{"compound": "RbPt(SO4)2", "space_group": "P-1", "method": "r²SCAN", "cohesive energy including spin-orbit coupling [eV/atom]": 4.22}
{"compound": "Ta₂Zn₄O₉", "space_group": "P-3c1, trigonal", "method": "r²SCAN", "cohesive energy including spin-orbit coupling [eV/atom]": 5.40}